We ran r2SCAN on a N interstitial defect in trinickel silicide in Pm-3m (most stable site, N next to 6 Ni) and found that its shortest N-Ni distance is 1.80 Å and its distance of N from the nearest ideal Ni site is 1.73 Å. When one N atom captured by the Ni monovacancy in nickel monoaluminide in Pm-3m (N next to 1 Ni and 4 Al) is calculated with r2SCAN, the shortest N-Ni distance is 1.92 Å, the shortest N-Al distance is 1.94 Å and the distance of N from the nearest ideal Ni site (a vacated one) is 1.24 Å.